TeAsI [C2/m]; SCAN (remark: doubtful: it includes the strain energy of another functional's geometry); relative energy E_rel (reference: P3m1 structure): -0.28 meV atom⁻¹
4H-zinc(II) sulfide, input structure in space group P63mc; PET-OMat-S (machine-learned potential); relative energy E_rel (reference: P3m1 structure): 0.83 meV atom⁻¹
SiSn [Pm-3m]; GFN1-xTB (tight binding); relative energy E_rel (reference: P3m1 structure): -210.3 meV atom⁻¹
4H-SiC [P63mc], started as P63mc; GFN1-xTB (tight binding); relative energy E_rel (reference: P3m1 structure): 7.02 meV atom⁻¹
rock-salt MgS [Fm-3m]; HSE (remark: doubtful: it includes the strain energy of another functional's geometry); relative energy E_rel (reference: P3m1 structure): -17.99 meV atom⁻¹
ScAgSe2 [No. 12]; optB86b-vdW (remark: doubtful: it includes the strain energy of another functional's geometry); relative energy E_rel (reference: P3m1 structure): -4.82 meV atom⁻¹
β-mercury(II) sulfide; PET-OMat-S (machine-learned potential); relative energy E_rel (reference: P3m1 structure): -0.12 meV atom⁻¹
HfTaZr [I4mm]; vdW-DF3-opt2 (remark: doubtful: it includes the strain energy of another functional's geometry); relative energy E_rel (reference: P3m1 structure): 15.81 meV atom⁻¹